Compound & Symmetry & Theory & Result \\
\hline
Zr₂Ta₃Fe & P6₃/mmc & r2SCAN meta-GGA & plasma frequency 3.16 eV; v_F,rms 3.09 ×10⁵ m/s; interconnect figure of merit ρλ 16.9 ×10⁻¹⁶ Ω m²; lowest free-carrier plasma energy 3.08 eV; largest intraband plasma frequency 3.19 eV; ρλ product along the best axis 16.3 ×10⁻¹⁶ Ω m² \\
Mg₂NiAl₃ & P6₃/mmc & r2SCAN meta-GGA & bulk modulus 90 GPa \\
MoFe2Ni & P4/mmm & r2SCAN meta-GGA & elastic tensor component C11 265 GPa; elastic tensor component C12 231 GPa; elastic tensor component C13 150 GPa; elastic tensor component C33 238 GPa; elastic tensor component C44 153 GPa; elastic tensor component C66 184 GPa \\
La5Ga2Ge5 & C2/m & r2SCAN meta-GGA & volume-normalised absorption cross-section of a small spherical particle in water over 400–700 nm 15 μm²/μm³; volume-normalised absorption cross-section of a small spherical particle in water over 700–1350 nm 5.0 μm²/μm³ \\